isolated Mn⁰–Lu⁰ atom pair, lowest electronic state found | scalar-relativistic r²SCAN | HOMO level at 2.2 Å separation -3.71 eV
sinoite (Si₂N₂O), N_O–O_N pair, charge 0, C1 symmetry | HSE06 at r²SCAN's lattice | ⟨d(N–Si)⟩ over 2 Si neighbors of the defect N 1.607 Å | ⟨d(O–Si)⟩ over 2 Si neighbors of the defect O 1.732 Å
SiClF₃* → SiF₃* + Cl* step on the Ni-terminated δ-Ni₂Si(100) slab (axes b < a < c) | harmonic transition-state theory on RPBE//rev-vdW-DF2 (remark: the reactant is unbound in this method, so this means little) | log10 k_fwd (s⁻¹) at 200 °C 6.8 | log10 k_fwd (s⁻¹) at 300 °C 7.7 | log10 k_fwd (s⁻¹) at 400 °C 8.4
amorphous SiO₂ with 4.1 OH/nm², reaction O-H* + Si2H6 → O-SiH3* + SiH4 (first ligand exchange), 1.45 nm² cell | rev-vdW-DF2//r²SCAN+rVV10 (remark: r2SCAN+rVV10 missed its lab check on barriers; one patch of a glass that a learned potential made) | surface reaction barrier from the adsorbed reactant, E_act 1.83 eV | TS energy vs. separated reactants 1.31 eV | reverse barrier height with respect to the products in their adsorbed state 2.64 eV | maximum uphill energy along the full pathway through desorption, from any state to any later one 1.83 eV
solid In(C5H10NOS)3 (C5H10NOS has SMILES CCN(CC)C(=O)[S-]), molecular crystal, space group P-1, 2 formula units per primitive cell | rev-vdW-DF2 | ρ_calc 1.550 g/cm^3 | lowest non-acoustic phonon frequency at the Gamma point 22 cm^-1
HCO adsorbed on Rh(111) with an O precoverage of 7.9 nm⁻², 1.01 nm² cell | RPBE//rev-vdW-DF2 (remark: the same calculation in rev-vdW-DF2 missed its lab check on clean surfaces; the layer rearranges into a higher form than its reference, and a lower one may exist; an adsorbed state may be short-lived; the search may have missed a lower arrangement of the layer) | shift in adsorption energy vs. the clean surface (positive if weaker) 0.94 eV
the reaction RuOF4(g) + 1/3 (CH3)3CNH2(g) → Ru(s) + 2/3 CF2O(g) + 1/3 HCN(g) + 1/3 CO(g) + 1/3 H2(g) + 8/3 HF(g) | RPBE//rev-vdW-DF2 (remark: this method missed its lab check, putting depositions too far uphill) | ΔE_rxn (electronic) -1.73 eV | ΔrG at 200 °C, pi = 1 bar for every gas -3.93 eV | ΔrG at 300 °C, pi = 1 bar for every gas -4.34 eV | ΔrG at 400 °C, pi = 1 bar for every gas -4.76 eV
*SiBr₂I → *SiBr₂ + *I on Mo₃Si(110) (Si-terminated) | rev-vdW-DF2 (remark: not checked against measurements) | reaction energy relative to isolated adsorbed species, without coadsorbate interactions 0.02 eV
AlN, point defect Na_Al, charge -2 | DFT (r2SCAN) (remark: such values missed their lab check, which had only other elements) | initial-state Al 2p core-level binding energy shift relative to the pristine crystal, averaged over 9 atoms at 3.1 Å from the defect center (lower value of 2 inequivalent site types at that distance) -1.20 eV | initial-state ΔEB(Al 2p) w.r.t. perfect crystal (avg. of 3 atoms at r = 3.1 Å from defect center, higher-valued of 2 site types at this r) -1.08 eV
bare Ta(110), ordered monolayer of the carboxylic acid C9H18O2 (R-COOH → RCOO* + ½ H2, R = octyl), 5.21 molecules per nm², 2 per cell | BEEF-vdW on rev-vdW-DF2 geometries (remark: this kind of calculation missed its lab check; such changes were mostly too negative; a carboxylate has bent over, and binds through its carbon too) | work function change upon coating -1.49 eV
amorphous In-Ga oxide (In:Ga = 1:5), Ga atom (with a share of the trapped electrons; neighbours O at 1.91, 1.94, 2.05 and 2.14 Å; nearest metal In at 2.64 Å; 1.76 Å from the defect) at an O vacancy (charge 0; the missing O was bonded to 1 In and 2 Ga; nearest metals In at 1.5 Å, Ga at 1.8 Å, Ga at 2.5 Å, Ga at 3.4 Å and Ga at 3.7 Å) | LAK on r²SCAN geometries (remark: such values missed their lab check; a learned potential made the glass) | C_Q(⁷¹Ga) 23.6 MHz | electric-field-gradient (EFG) asymmetry η 0.50
H/Si(001)-(2×1) (fully covered apart from the reacting sites), band of the wag of SiH2 bonded to Cl and Ge (one mode per cell) at the reacting site after the step SiH2Cl2(g) → SiH2Cl* + Cl* (at the two atoms of one dimer (bare Si and bare Ge)), 2.4 nm² cell | r²SCAN+rVV10 (remark: the product may have lower forms) | harmonic normal-mode frequency 804 cm^-1 | harmonic frequency of the deuterated isotopologue (D replacing H) 606 cm^-1
interstitial Si inside the layer in free-standing monolayer 2H-MoS2 | rev-vdW-DF2 (remark: the same atoms are lower as another defect; not checked against measurements) | binding energy of the free neutral atom to the sheet (positive if bound) 0.25 eV
As in place of one Ir atom 0.8 Å below the Si-terminated IrSi(011) surface, axes b < a < c, As relaxes off the site | RPBE on rescaled rev-vdW-DF2 geometries (remark: the same calculation in rev-vdW-DF2 missed its lab check on pure metals; metastable, as the impurity lies lower away from the site; reference state: a whole plane shifted sideways, so it may depend on the slab's size) | segregation energy E_seg with respect to the same type of site at a depth of 3.5 Å (negative if this site is favoured) -1.22 eV
asymmetrical [110] tilt boundary (0 0 1)∥(2̄ 2 1) (70.5° misorientation) in NiAl with the CsCl structure | RPBE (remark: not checked against measurements) | EGB 0.53 J/m^2
gas-phase reaction Hf(NMe2)3(hmds) → Hf(NMe2)3 + hmds, hmds: bis(trimethylsilyl)amido | PBE0-D3(BJ) | Hf-N bond distance to the departing ligand in the reactant complex 2.070 Å | Σ(Wiberg-Mayer bond orders) to the leaving ligand 0.88 | relaxed force constant (1/compliance constant) of the scissile bond 250 N/m | q_Bader(LG), reactant (LG = leaving group) -0.65 e | vertical electronic dissociation energy (unrelaxed fragments) 516 kJ mol⁻¹
aqueous conversion of [Cr(OH)2(H2O)3] (square pyramidal, quintet) to [Cr(OH)2(H2O)2] (square planar, quintet), balanced by liquid water | PBE0-D3(BJ)/SMD//B3LYP-D4 with no outer waters (remark: not checked against measurements) | standard free energy change ΔG° at 25 °C -12.7 kJ mol⁻¹
bare Mo(110), Mo(CO)6 adsorbed on a full inhibitor layer of butylphosphonic acid (bound by BuPO3H2 → PC4H10O3* + ½ H2; 5.9 per nm²), 1.54 nm² cell, gas at 10 Pa | transition-state theory on r²SCAN+rVV10 (remark: not checked against measurements; with estimated vibrations) | log10 θeq of the intact molecule at 250 °C, neglecting reactions -9.7
gas-phase dissociative ionization e⁻ + SeH(OEt) → Se(OEt)⁺ + H + 2 e⁻ | r²SCAN-D4//ωB97X-D3(BJ) (remark: not checked against measurements) | thermochemical reaction threshold ΔE(0 K) 11.33 eV
regular Si-Si bond with added H near the interface of SiO2 on Si(001), 0.2 Å into the amorphous SiO2 from interface 2 | HISS (remark: one site in one model; the passivant doesn't stay bonded at the defect; the defect moves or rebonds away from this site; the same calculation in HSE06 missed its lab check) | thermodynamic transition level ε(+1/-1) relative to the Si valence band maximum 1.07 eV
amorphous In-Ga-Zn oxide (In:Ga:Zn = 1:1:2), Ga atom (bonded to 4 O at 1.83 to 1.87 Å), defect-free, quenched sample 6 | DFT (r2SCAN) (remark: such values missed their lab check; a learned potential made the glass) | C_Q(⁷¹Ga) -15.1 MHz | electric-field-gradient (EFG) asymmetry η 0.71
elementary step cyclo[CH(SiH)CHCHCHCH]* → cyclo[CH(Si)CHCHCHCH]* + H* on ScSi(010) (Sc/Si termination, lattice parameters c < a < b) | harmonic transition-state theory on rev-vdW-DF2 (remark: this method missed its lab check on barriers; the program warned about an electronic state) | log10 k_fwd (s⁻¹) at 200 °C 8.7 | log10 k_fwd (s⁻¹) at 300 °C 9.6 | log10 k_fwd (s⁻¹) at 400 °C 10.2
a free-standing (110) film of 4 cation layers cut from polar orthorhombic (Pmn21) HfO2, indexed on a 3.4 × 5.1 × 3.8 Å cell, bare | r²SCAN+rVV10 (remark: not checked against measurements) | average bond length of 2-fold coordinated surface O 2.03 Å | Bader partial charge averaged over surface oxygen atoms bridging 2 cations -1.29 e | average bond length of 3-fold coordinated surface O 2.14 Å | Bader partial charge averaged over surface oxygen atoms bridging 3 cations -1.34 e | average bond length of 4-fold coordinated surface O 2.19 Å | Bader partial charge averaged over surface oxygen atoms bridging 4 cations -1.34 e
dissociative electron ionisation of an isolated Nb(O)H molecule into NbO⁺, atomic hydrogen and 2 outgoing electrons | PBE0-D3(BJ)//ωB97X-D3(BJ) (remark: not checked against measurements) | thermochemical reaction threshold ΔE(0 K) 9.84 eV
low-density amorphous InGaZnO₄ (5.53 g/cm³), Ga atom (bonded to 4 O; 3.36 Å from the defect) at interstitial H (charge +1; as a hydroxyl; nearest metals Zn at 2.4 Å, Zn at 2.5 Å, Zn at 2.7 Å, In at 3.1 Å and Ga at 3.4 Å) | LAK on r²SCAN geometries (remark: such values missed their lab check; a learned potential made the glass; includes a lasting rearrangement of the glass) | C_Q(⁷¹Ga) -19.4 MHz
zinc-blende InP (F-43m), Ir on In's site | r²SCAN+rVV10 with HSE06 band edges | ZPL energy for hole capture by the 0 charge state 0.78 eV | Franck-Condon shift dFC for capture of a hole by a center of charge 0 0.20 eV | mean phonon energy ħω for hole capture at q = 0 24 meV | lower bound on the Huang–Rhys factor S for hole capture in charge state 0 8.1 | classical barrier ΔEb for non-radiative hole capture in the 0 charge state 0.43 eV | emission FWHM at 300 K for hole capture in charge state 0 0.25 eV
clean Ge(001)-(2×1) apart from the reaction site, reaction SiH2* → Si* + H2(g) (elimination from an adsorbed fragment; the group's H leaves with one of its own H atoms) bridging neighbouring atoms of two dimers in one row (Ge and Ge), 2.56 nm² cell | rev-vdW-DF2//r²SCAN+rVV10 (remark: not checked against measurements) | net reaction energy to the desorbed, separated products 0.94 eV | reaction energy to the adsorbed products, before desorption 0.88 eV | energy required to desorb the gaseous product 0.06 eV
gaseous SiCl2(NH2), name: amidodichlorosilicon | ωB97X-D3(BJ) | ZPE correction 0.800 eV | harmonic wavenumber of the lowest-frequency vibration 140 cm^-1 | harmonic wavenumber of the highest-frequency mode 3706 cm^-1
Cl on O's site in amorphous In-Ga-Zn oxide (In:Ga:Zn = 1:3:6), Fermi level at the conduction band minimum, against ½Cl2 and ½O2 | HSE06 (relaxed in HSE06) (remark: a learned potential made the glass; not checked against measurements; some of its traps are shallow in r2SCAN, and may ionise in a larger cell) | formation energy spread (1σ) over sites at charge -1 1 eV
amorphous In-Ga-Zn oxide (In:Ga:Zn = 10:1:1), In atom (neighbours O at 2.05, 2.05, 2.11, 2.28 and 2.31 Å; nearest metal Zn at 3.06 Å; 2.58 Å from the defect) at an O vacancy (charge +2; the missing O was bonded to 2 In and 1 Zn; nearest metals In at 2.1 Å, Zn at 2.2 Å, In at 2.6 Å, In at 3.3 Å and In at 3.4 Å) | DFT (r2SCAN) (remark: such values missed their lab check, which had only other elements; a learned potential made the glass) | ¹¹⁵In C_Q 424 MHz | electric-field-gradient (EFG) asymmetry η 0.80
the second transition state in the aqueous cleavage of the Al-N bond of Al(OH)2(H2O)-NHAl(OH)2(H2O) (a cluster model of AlN) by HCl, 3 further explicit waters, etchant at 1 mol/L, its parts already together, a path on which the metal first binds the new group; at this point: Al-N breaks | B3LYP-D4/C-PCM | distance between the central Al and the leaving N 2.893 Å | imag. freq. (abs. value) 109 cm^-1
gaseous AlCl2(NH2), name: amidodichloroaluminium | ωB97M-V//ωB97X-D3(BJ) | N 2p component of the MO emptied upon vertical ionization 89 % | Cl 3p component of the MO emptied upon vertical ionization 7 % | RMS radius of the vertically ionized orbital 1.3 Å